Computed values

[rev-vdW-DF2//r2SCAN+rVV10] ScF3(100) at its fivefold site, reaction Sc* + F* + Ga(NMe2)3(g) → Sc(NMe2)* + GaF(NMe2)2(g) at a top Sc atom (originally bonded to 5 F), 1.62 nm² cell (remark: not checked against measurements; a state may be metastable): energy change on ligand uptake = 0.47 eV
[hybrid DFT (HSE06)] AlAs, aluminum-site vacancy (V_Al), lowest-energy configuration for each charge state (remark: the spin is unsure; not checked against measurements): elastic dipole P at charge 0, with P_ij = P δ_ij (positive for expansion of the host) = -2.4 eV
[LAK on r2SCAN geometries] amorphous InGaZnO4, Zn atom (bonded to 5 O; 3.73 Å from the defect) at an O vacancy holding two H (charge +2; as one H on metal and a hydroxyl; the missing O was bonded to 2 Ga and 1 Zn; nearest metals Ga at 1.8 Å, Ga at 1.9 Å, Zn at 2.5 Å, Zn at 3.9 Å and Ga at 3.9 Å) (remark: such values missed their lab check; a learned potential made the glass; the sign means little, as η is near 1): ⁶⁷Zn C_Q = 28.9 MHz
[transition-state theory on r2SCAN+rVV10] amorphous SiO2 with 4.1×10¹⁴ OH/cm², RuO4 adsorbed on a full inhibitor layer of methanesulfonic acid (bound by MeSO3H + OH* → CH3SO3* + H2O; 3.4 per nm²), less one molecule per cell,, A = 1.45 nm², P = 10 Pa (remark: not checked against measurements; one patch of a glass that a learned potential made; the slab has a lower form; with estimated vibrations): log10 θ_eq of the intact molecule at 250 °C, neglecting reactions = -6.3
[r2SCAN+rVV10] otherwise H-covered AlN(0001), reaction NH2* + H* → NH3(g) (recombinative desorption) at two neighbouring top atoms (Al-NH2 and Al-H), H on three top atoms in four, 1.00 nm² cell (remark: its k-points omit Γ, so the gap may be too wide; the surface rearranged as it relaxed): energy of the slab's lowest unoccupied state relative to the vacuum level after reaction and removal of any gas-phase product = -4.24 eV
[HSE06 on r2SCAN geometries] amorphous phase of In-Ga-Zn-O with 4:2:3 cation stoichiometry, O atom (bonded to 2 In and 1 Zn; to 1 In and 2 Zn without the defect; 2.29 Å from the defect) at an O vacancy holding one H (charge +1; as H on metal; the missing O was bonded to 3 In and 1 Zn; nearest metals In at 1.9 Å, Zn at 2.0 Å, In at 2.5 Å, In at 3.1 Å and Zn at 3.5 Å) (remark: such values missed their lab check; a learned potential made the glass): ¹⁷O quadrupole coupling C_Q (eQV_zz/h) = 5.07 MHz
[r2SCAN (VASP)] Al (Fm-3m), Pd on Al's site at the intrinsic stacking fault on (111) (remark: this method missed its lab check): Δγ per 1% of sites (dilute random solution estimate) = 4.6 mJ/m²
[CCSD(T)//ωB97X-D3(BJ)] dissociative attachment process e + PS2 → S + PS⁻ in the gas phase (remark: not checked against measurements): 0 K thermochemical limit for the reaction = 1.57 eV
[DFT (r2SCAN)] monoclinic Ga2O3, arsenic at the oxygen position (As_O), O site type: 3 × Ga at mean 1.91 Å, spin polarization 0 μB at q = +1 and 1 μB at q = 0, metastable minimum used for q = +1 (remark: a lower electronic state was found; one charge is never the lowest (negative U); one vibration describes it poorly; such values missed their lab check): Huang–Rhys factor S for relaxation in charge state +1 from the geometry of charge state 0 = 31, ħω_eff, charge state q = +1, along the +1/0 configuration coordinate = 42 meV, ħω_eff, charge state q = 0, along the +1/0 configuration coordinate = 38 meV
[DFT (r2SCAN)] amorphous phase of In-Ga-Zn-O with 10:1:1 cation stoichiometry, In atom (bonded to 6 O at 2.10 to 2.52 Å), no defects, quench #4 (remark: such values missed their lab check, which had only other elements; a learned potential made the glass): quadrupole coupling constant C_Q of ¹¹⁵In = 236 MHz, EFG tensor asymmetry = 0.73
[B2GP-PLYP-D3(BJ)//ωB97X-D3(BJ)] gas-phase ion-pair formation e⁻ + RhCp(CO)(py) → RhCp(CO)⁻ + pyridine⁺ + e⁻, py: pyridine (remark: not checked against measurements): 0 K thermochemical limit for the reaction = 9.14 eV
[DFT (r2SCAN)] single O vacancy in the near-interface region of an amorphous Al2O3/(-201)-oriented β-Ga2O3 structure, at a depth of 2.6 Å in amorphous Al2O3 from interface 2, 3-fold coordinated by Al (remark: one site in one model; shallow levels aren't counted; includes a wider rearrangement of the stack; a lower structure may be missing): stable charge with the Fermi level at the VBM of β-Ga2O3 = 2 e, stable charge with the Fermi level at the CBM of β-Ga2O3 = 0.00 e